Crystal, Space group, Case, Method, Remark, Surface energy γ [J m⁻²], measured
Hf4Zr2Mo2ON, I4/mmm, (112) surface, r2SCAN, -, 2.40, -
monoclinic TiHfZn₂N₄, "Pc, monoclinic", (101) surface, r2SCAN, -, 1.45, -
tetragonal AlBN₂, "I4̄2d, tetragonal", (110) surface, r2SCAN, -, 2.13, -
CaF2, Pnma, (100) surface, r2SCAN, -, 0.74, CaF2 (Fm-3m): surface energy 0.45 J/m² (experimental)
Cd3ZnSn4As8, P-4, "(100) surface, another cut", r2SCAN+rVV10, -, 0.87, -
rhombohedral TiGeCl₆, "R3, rhombohedral", (21̄1̄3) surface, r2SCAN+rVV10, -, 0.18, -
TlSe-type thallium indium selenide, -, (110) surface, r2SCAN, -, 0.16, -
cubic Ir₂Sc₂Ba₃O₁₂, "Pn3̄m, cubic", (110) surface, r2SCAN, -, 1.22, -
orthorhombic Pd₂Ta, "Immm, orthorhombic", (010) surface, r2SCAN+rVV10, -, 2.52, -
cubic AlTiOs₂, "Fm3̄m, cubic", (311) surface, r2SCAN, -, 3.03, -
defect chalcopyrite ZnGa2Se4, I-4, (102) surface, r2SCAN+rVV10, -, 0.67, -
alpha-Zr, P63/mmc, (11-22) surface, r2SCAN+D4, -, 1.95, "Zr (α (hcp), P63/mmc): mean surface energy 1.9 J/m²"
rhombohedral Ta₃Sc₂CoBa₆O₁₈, "R3̄m, rhombohedral", "(101̄1) surface, treated as non-magnetic", r2SCAN+rVV10, -, 1.53, -
monoclinic LuYO₄, "Cm, monoclinic", (001) surface, r2SCAN, -, 1.13, -
monoclinic ZnAgLaTeO₆, "P2₁, monoclinic", (101) surface, r2SCAN, -, 0.86, -
KIn3Cl6, Pmc21, (100) surface, r2SCAN+rVV10, -, 0.06, -
Ni2GeO4, Fd-3m, (310) surface, r2SCAN+U, -, 1.85, -
As2O2S, P1, (010) surface, r2SCAN+rVV10, -, 0.10, -
Mo, Im-3m, (211) surface, r2SCAN, -, 3.13, "Mo (Im-3m): mean surface energy 1.96 J/m² (solid-vapor, at the melting point)"
tetragonal W₇Ti, "P4/mmm, tetragonal", (001) surface, r2SCAN, -, 4.02, -
orthorhombic CdCs₂GeTe₄, "Pca2₁, orthorhombic", (101) surface, r2SCAN+rVV10, -, 0.33, -
rhombohedral Cd₇Sr₆K₂Ge₃₉, "R3, rhombohedral", (112̄0) surface, r2SCAN+rVV10, may be polar, 0.79, -
SrBrF3, P-6m2, (11-22) surface, r2SCAN, -, 0.36, -
In2Te5(I), Cc, (011) surface, r2SCAN+rVV10, may be polar, 0.36, -
ZnIn2SnAs4, I-4, (110) surface, r2SCAN+rVV10, may be polar, 0.78, -
cubic SiPF₇, "P2₁3, cubic", (221) surface, r2SCAN+rVV10, -, 0.11, -
rhombohedral ScV₂MoC₃H, "R3m, rhombohedral", (101̄7) surface, r2SCAN, -, 1.37, -
BeGeAs2, I-42d, (111) surface, r2SCAN+rVV10, may be polar, 1.19, -
rock-salt GeS, Fm-3m, (311) surface, r2SCAN, perhaps lowered by a distortion, 0.12, -
orthorhombic AuBa, "Cmcm, orthorhombic", (111) surface, r2SCAN, -, 0.47, -
OsIrAlSi3, Aea2, (101) surface, r2SCAN, may be polar, 1.69, -
hexagonal AuCu₄Ca, "P6̄m2, hexagonal", (303̄1) surface, r2SCAN, -, 1.24, -